Calculated properties

According to HSE06 hybrid DFT, Re on Si's site in 4H-SiC (P63mc) (4H polytype, charge +1, spin 1, on the quasi-cubic site of Si, about C3v symmetry) has a total spin population on the C atoms of 0.26 electrons, a total spin population on the Re atoms of 1.43 electrons and a total spin population on the Si atoms of 0.30 electrons.